Computed values

At the MACE-MPA-0 (machine-learned potential) level, Sr2BaAsPO8 (R3m) shows a lowest q = 0 optical phonon frequency ν_opt (minus sign if imaginary) of -106.1 1/cm. At the PET-OMat-S (machine-learned potential) level, monoclinic Cd1 Pd5 (C2/m) shows a lowest q = 0 optical phonon frequency ν_opt (minus sign if imaginary) of 85.82 1/cm. At the SevenNet-0 (machine-learned potential) level, monoclinic Al1 Cr8 (C2/m) shows a lowest q = 0 optical phonon frequency ν_opt (minus sign if imaginary) of 82.42 1/cm. At the MACE-MPA-0 (machine-learned potential) level, orthorhombic As3 Ga4 In1 Sb2 (Imm2) shows a lowest q = 0 optical phonon frequency ν_opt (minus sign if imaginary) of 43.76 1/cm. At the PET-OMat-S (machine-learned potential) level, cubic Cr1 Pt7 (Fm-3m) shows a lowest q = 0 optical phonon frequency ν_opt (minus sign if imaginary) of 65.96 1/cm. According to MACE-MPA-0 (machine-learned potential), HfV2C2 (R-3m) has a lowest q = 0 optical phonon frequency ν_opt (minus sign if imaginary) of 150.2 1/cm. According to SevenNet-l3i5 (machine-learned potential), monoclinic Ca2 Cu1 O6 W1 (C2/m) has a lowest q = 0 optical phonon frequency ν_opt (minus sign if imaginary) of -35.37 1/cm. According to PET-OMat-S (machine-learned potential), Hf4MnCu (P4/mmm) has a lowest q = 0 optical phonon frequency ν_opt (minus sign if imaginary) of 44.64 1/cm. According to HSEsol, tetragonal Hf1 Sc2 Zn3 (P4/mmm) has a lowest q = 0 optical phonon frequency ν_opt (minus sign if imaginary) of 91.02 1/cm. According to MACE-MPA-0 (machine-learned potential), CuFe3PtNi (Pm) has a lowest q = 0 optical phonon frequency ν_opt (minus sign if imaginary) of 76.53 1/cm. At the DFT (PBEsol) level, monoclinic Ge4 La5 (C2/m) shows a lowest q = 0 optical phonon frequency ν_opt (minus sign if imaginary) of 37.88 1/cm. At the DFT (PBEsol) level, tetragonal Fe1 Ni2 Rh1 (P4/mmm) shows a lowest q = 0 optical phonon frequency ν_opt (minus sign if imaginary) of 171.5 1/cm. At the PET-OMat-S (machine-learned potential) level, orthorhombic Lu2 S2 Te1 (Immm) shows a lowest q = 0 optical phonon frequency ν_opt (minus sign if imaginary) of 34.05 1/cm. At the DFT (PBEsol) level, tetragonal Ag1 Cu3 Pd2 (P4/mmm) shows a lowest q = 0 optical phonon frequency ν_opt (minus sign if imaginary) of 106.3 1/cm. According to DFT (PBEsol), tetragonal Al4 In1 Rh1 Sc1 (P4/mmm) has a lowest q = 0 optical phonon frequency ν_opt (minus sign if imaginary) of 115.2 1/cm. According to PET-OMat-S (machine-learned potential), tetragonal Al1 Mo6 Nb1 (P4/mmm) has a lowest q = 0 optical phonon frequency ν_opt (minus sign if imaginary) of 126.1 1/cm. According to DFT (PBEsol), cubic Laves phase YCo2 (Fd-3m) has a lowest q = 0 optical phonon frequency ν_opt (minus sign if imaginary) of 115.3 1/cm. At the r2SCAN+D3(BJ)-ATM level, rhombohedral Ge2 O6 Sr1 Zn1 (R-3) shows a lowest q = 0 optical phonon frequency ν_opt (minus sign if imaginary) of 95.53 1/cm, a mean electronic dielectric constant ε∞ of 3.170, a n_avg (long-wavelength limit, mean over directions) of 1.780 and a birefringence Δn (ne − no) of -0.140. According to PET-OMat-S (machine-learned potential), tetragonal ordered CoGa0.2Al0.8 (P4/mmm) has a lowest q = 0 optical phonon frequency ν_opt (minus sign if imaginary) of 97.46 1/cm. According to DFT (PBEsol), SrAu2 (P6/mmm) has a lowest q = 0 optical phonon frequency ν_opt (minus sign if imaginary) of 51.66 1/cm. At the PET-OMAD-S (machine-learned potential) level, monoclinic Mg4 Pb3 Sn1 Sr4 (Pm) shows a lowest q = 0 optical phonon frequency ν_opt (minus sign if imaginary) of 46.44 1/cm. According to DFT (PBEsol), YCo2As2 (I4/mmm) has a lowest q = 0 optical phonon frequency ν_opt (minus sign if imaginary) of 125.9 1/cm. At the MACE-MPA-0 (machine-learned potential) level, Sb4S2SeTe3 (Imm2) shows a lowest q = 0 optical phonon frequency ν_opt (minus sign if imaginary) of -111.7 1/cm. At the PET-OMat-S (machine-learned potential) level, Zr6HgZn (Pm-3) shows a lowest q = 0 optical phonon frequency ν_opt (minus sign if imaginary) of 94.67 1/cm. According to EAM (force field), tetragonal Cu5 Ni4 (I4/mmm) has a lowest q = 0 optical phonon frequency ν_opt (minus sign if imaginary) of 151.7 1/cm. According to PET-OMat-S (machine-learned potential), Mn2FeGa (F-43m) has a lowest q = 0 optical phonon frequency ν_opt (minus sign if imaginary) of 198.8 1/cm. According to PET-OMAD-S (machine-learned potential), monoclinic As3 Cu1 Sn2 (Cc) has a lowest q = 0 optical phonon frequency ν_opt (minus sign if imaginary) of 39.57 1/cm. At the PET-OMat-S (machine-learned potential) level, trigonal Rb1 Sb2 Tl1 Zn2 (P-3m1) shows a lowest q = 0 optical phonon frequency ν_opt (minus sign if imaginary) of 34.01 1/cm. According to DFT (PBEsol), tetragonal ordered Mg0.4Hg0.6Te (I-4m2) has a lowest q = 0 optical phonon frequency ν_opt (minus sign if imaginary) of 20.23 1/cm. At the MACE-MPA-0 (machine-learned potential) level, orthorhombic C1 Ge5 Si4 (Imm2) shows a lowest q = 0 optical phonon frequency ν_opt (minus sign if imaginary) of 67.98 1/cm. According to r2SCAN+D3(BJ), triclinic C6H6N2O2Te (P-1) (under an applied pressure of 1 GPa) has a lowest q = 0 optical phonon frequency ν_opt (minus sign if imaginary) of 37.63 1/cm. At the DFT (PBEsol) level, MgO4 (P2/m) shows a lowest q = 0 optical phonon frequency ν_opt (minus sign if imaginary) of 49.23 1/cm.